First-principles data

Compound	Space group	Method	ρ [g/cc]	Energy relative to competing phases [meV per atom]	Atomization energy per atom [eV/atom]
TiSrBaGeO₆	Pmmm, #47	r2SCAN+rVV10	6.21	36	6.03